Calculated properties

When Hg3In2Se6 [R3] is calculated with r2SCAN+rVV10, the shear modulus G is 13 GPa and the modulus of elasticity in tension is 34 GPa.

We ran r2SCAN, from the Fermi surface on FeGa₂Al₆ [P6̄2m] and found that its average plasma frequency ω_p is 4.85 eV.

When the (010) surface of Ba4Sn11RuO16 [P1] is calculated with r2SCAN, the surface energy σ is 0.35 J/m².

In the lab, Hf2S (P63/mmc) shows a density of 11 g/cm³ (x-ray). When Hf2S [P63/mmc] is calculated with r2SCAN, the ρ_calc is 11.15 g/cc, the E_compound − E_competing phases is -41 meV per atom, the cohesive energy of the solid is 6.44 eV/atom and the density of states at the Fermi level is 0.37 per eV per atom.